Computed values

- clean Si(100)-p(2×2) with buckled dimers, I atom (bonded to Ti, and to Si of the surface; one of 3 alike) of intact adsorbed TiI4, areal coverage of 0.85 per square nanometer: r2SCAN on r2SCAN+rVV10 geometries (remark: at best metastable, as a reacted form is lower) initial-state Bader charge of I (no core hole) -0.46 e, difference between the highest and lowest initial-state I 3d5/2 shifts of like atoms 0.40 eV